First-principles data

| compound | case | method | remark | Mo-Ge distance of the bond formed in the reaction, in the product geometry [Å] |
|---|---|---|---|---|
| dimerized (100) face of Si$_{0.5}$Ge$_{0.5}$ (2×1 reconstruction, every dimer atom singly H-terminated) | reaction Ge-H* + MoCl5 → Ge-MoCl4* + HCl, simulation cell cross-section 1.22 nm² | r2SCAN+rVV10 | one random arrangement of the alloy | 2.57 |